DFT results

compound & space group & case & method & max(α$_{a}$, α$_{b}$, α$_{c}$) − min(α$_{a}$, α$_{b}$, α$_{c}$) for 300–2400 K (MD, universal ML potential) [×10⁻⁶ K⁻¹] \\
\hline
orthorhombic BeSiN2 & Pna21 & temperature: 2400 & PET-MAD & 1.4 \\